Simulation summary

* Na2LiAu3 in No. 194, Ag substitutional on Na, substituted fraction x = 1/12: BLYP (remark: doubtful: it includes the strain energy of another functional's geometry) substitution energy 0.87 eV
* La2SeF2Cl2 in R-3m: rVV10 (remark: without LO-TO splitting) highest zone-center phonon 313 cm-1
* HgAlSCl in P3m1, (11-20) surface, 5.4 Å film: HISS+SOC calculated band gap 3.41 eV
* (0 0 1) Nb3CN2 surface in No. 71, 9.4 Å thin film: DFT-PBEsol calculated band gap 0.00 eV
* FeCoN2 in No. 115: rSCAN density of states within about 0.4 eV of the Fermi level 0.601 states/eV per atom
* Mg3PtAl3Ge2 in No. 189: DFT-HSE06 density of states within about 0.2 eV of the Fermi level 0.180 states/eV per atom
* Y2Ni4AlSi3 in No. 115: DFT (LDA) density of states within about 0.4 eV of the Fermi level 0.597 states/eV per atom
* (1 1 0) ordered Sr2.5Ca0.5Zn2 surface in No. 123, 8.2 Å thin film: PET-MAD-S 1.6 (machine-learned potential) surface energy 0.53 J/m2
* BaYIn2 in P4/mmm, (110) surface, 5.5 Å film: DFT-PBEsol calculated band gap 0.00 eV
* (0 0 1) Cd3O2Cl2 surface in No. 14, 14.9 Å thin film: DFT-HSE06 calculated band gap 2.93 eV
* ordered GaP0.25As0.25Sb0.5 in No. 25, neutral antisite Ga on the P sublattice, 32 atoms per supercell: DFT-PBEsol calculated gap between filled and empty levels 0.000 eV
* CaAu2Al in No. 62: DFT (LDA) density of states within about 0.4 eV of the Fermi level 0.351 states/eV per atom